* molybdenite (molybdenum(IV) sulfide) [P63/mmc], (O_S–H_i) defect complex, 2H polytype, at the measured lattice, charge +1, C3v symmetry, local vibrational mode: the 2nd highest of 3, a bend or wag of H across its bond to O, 2-fold degenerate: DFT-r2SCAN share of the mode's kinetic energy (on the defect's H) 0.86, share of the mode's kinetic energy (on the defect's O) 0.14
* Ir(111), with a quarter layer of O in fcc hollows (2×2), surface O atom (bonded to Ir, and to C of the adsorbate; 0.8 Å above the adsorbate-free surface's top heavy atom) beside reacted acetic acid (split into C2H3O (on Ir and O) and OH (on Ir)), coverage 0.98 per nm²: PBEsol ΔSCF on r2SCAN+rVV10 geometries (remark: other products may be lower) core-level O 1s binding energy (from the Fermi level, calibrated to one measured line) 531.26 eV